Calculated properties

Within GGA-PBEsol, GeLi2SSe3Sn [Cm] is found to have a Hill shear modulus of 14.62 GPa, a Young's modulus (Voigt–Reuss–Hill average) of 37.06 GPa, a maximum zone-centre phonon frequency ω_max of the modelled cell of 372.1 cm^-1, a Poisson's ratio (Hill) of 0.267, an isotropic aggregate VP of 3.266 km s⁻¹ and a S-wave velocity of the polycrystalline material of 1.841 km s⁻¹.
Within PET-OMAD-S+D3(BJ) (machine-learned potential), As3In6P2Sb [Pmm2] is found to have a Hill shear modulus of 24.49 GPa, a Young's modulus (Voigt–Reuss–Hill average) of 64.56 GPa, a Poisson's ratio (Hill) of 0.318, a Vickers hardness (empirical model) of 3.698 GPa, an isotropic aggregate VP of 4.061 km s⁻¹ and a S-wave velocity of the polycrystalline material of 2.098 km s⁻¹.
Within PET-MAD-S 1.6 (machine-learned potential), C4MoNb2Ta [Pmmm] is found to have a Hill shear modulus of 126.6 GPa, a Young's modulus (Voigt–Reuss–Hill average) of 325.4 GPa, a Poisson's ratio (Hill) of 0.286, an isotropic aggregate VP of 6.623 km s⁻¹, a S-wave velocity of the polycrystalline material of 3.628 km s⁻¹ and a Debye temperature derived from elastic moduli of 541.1 K.
Within r2SCAN meta-GGA, scheelite-type BaWO4 [I41/a] is found to have a Hill shear modulus of 26.24 GPa, a Young's modulus (Voigt–Reuss–Hill average) of 69.18 GPa, a C11 of 98.91 GPa, a C12 of 58.17 GPa, a C13 of 44.31 GPa and a C33 of 85.38 GPa.